DFT results

At the HSE06+D3(BJ) level, ZrTi$_{2}$SnSe$_{8}$ (C2/m) shows a mean density of states in a window of roughly ±0.4 eV centred on E$_{F}$ of 0.121 states/eV per atom.
According to hybrid DFT (HSE06), Li4ZnN2 (R-3m) has a computed band gap E$_{g}$ of 2.13 eV.